Cs4HF2Br [Pmmm] was studied in DFT (r2SCAN) (remark: doubtful: the cell and its end members may not have kept one structure), where its enthalpy of mixing ΔH_mix from the Pmmm end members Cs4H3Br and Cs4F3Br equals 22.31 meV per atom. Within rMS-RPBEl, Cs4H2FBr [Pmmm, orthorhombic] (remark: doubtful: it includes the strain energy of another functional's geometry) is found to have an enthalpy of mixing ΔH_mix from the Pmmm end members Cs4H3Br and Cs4F3Br of -5.646 meV per atom.